PBE0@PBE predicts that a 2D sheet of Mo₂SeS₃ in Cm, No. 8 (1 layer) has a computed minimum direct energy gap of 2.949 eV.